Q: What does HSE06 on r2SCAN geometries give for a Ga atom (neighbours O at 1.83, 1.83, 1.97 and 2.23 Å; H at 1.70 Å; nearest metal In at 2.94 Å; 1.7 Å from the defect) at an O vacancy holding one H (charge +1; as H on metal; the missing O was bonded to 2 In and 1 Ga; nearest metals Ga at 1.9 Å, In at 2.1 Å, In at 2.7 Å, In at 3.5 Å and In at 3.6 Å) in amorphous InGaZnO4 (remark: such values missed their lab check; a learned potential made the glass)?
A: The quadrupole coupling C_Q of ⁷¹Ga is -21.8 MHz and the field-gradient asymmetry η is 0.39.